Computed values

HSE06 predicts that BiLaKCsSe₄ (space group P2/m) has a formation energy per atom of -1.41 eV per atom. vdW-DF2 gives BiSnAu (space group R3) (remark: doubtful: it includes the strain energy of another functional's geometry) a formation energy per atom of 0.13 eV per atom. SOGGA gives Cu₃AuPd₂ (space group P4/mmm) (remark: doubtful: it includes the strain energy of another functional's geometry) a formation energy per atom of -0.11 eV per atom. r2SCAN gives HfSc₅N₆ (space group C2/m) a formation energy per atom of -2.21 eV per atom. r2SCAN predicts that SnPb₃S₄ (space group P2₁/m) has a formation energy per atom of -0.62 eV per atom. HSE06 gives AgPd₂V (space group P4/mmm) (remark: doubtful: it includes the strain energy of another functional's geometry) a formation energy per atom of -0.20 eV per atom. r2SCAN+rVV10 predicts that Al₃NiRhPt (space group I4/mmm) has a formation energy per atom of -0.93 eV per atom. HSE06 gives Al₂GaIn₅As₈ (space group Amm2) a formation energy per atom of -0.42 eV per atom. HSE06 gives SnNa₄Se₄ (space group P4̄2₁c) (remark: doubtful: it includes the strain energy of another functional's geometry) a formation energy per atom of -1.03 eV per atom. PET-OMAD-S (machine-learned potential) gives an isolated sheet of WNb₂S₅Se (space group Cm) (1-layer) (remark: doubtful: it includes the strain energy of another functional's geometry) a formation energy per atom of -1.00 eV per atom. LDA gives an isolated sheet of Sc₂Se₃ (space group P3̄m1) (1-layer) (remark: doubtful: it includes the strain energy of another functional's geometry) a formation energy per atom of -1.72 eV per atom. PBEsol predicts that Al₂VHf₃C₂ (space group P3m1) has a formation energy per atom of -0.63 eV per atom. PET-OMat-S (machine-learned potential) predicts that Sr3RhC3P2N (space group Pm) has a formation energy per atom of -0.35 eV per atom. MACE-MPA-0 (machine-learned potential) predicts that Rh₆ZrGe₄ (space group P6̄m2) has a formation energy per atom of -0.66 eV per atom. r2SCAN gives MgSc3Au2 (space group P4/mmm) a formation energy per atom of -0.61 eV per atom. vdW-DF-cx gives AuPd₂Fe (space group P4/mmm) (remark: doubtful: it includes the strain energy of another functional's geometry) a formation energy per atom of -0.08 eV per atom.